Simulation summary

compound; case; theory; remark; distance from the attacked Mg to the leaving O [Å]; distance from the attacked Mg to the molecule's attacking H [Å]; distance from the molecule's attacking H to the transferred H [Å]; distance from the leaving O to the transferred H [Å]
a-MgSiO3; reaction Mg-O + H2 → Mg-H + H-O of one molecule with one Mg-O bond, reaction product at a typical 2.21 Å bond, attacked Mg 5-fold coordinated by O, leaving O bound to 2 Si and 1 Mg at 90° and 120° to the bond; r2SCAN+rVV10; "a learned potential made the glass; other bonds change too"; 3.46; 1.90; 5.03; 0.99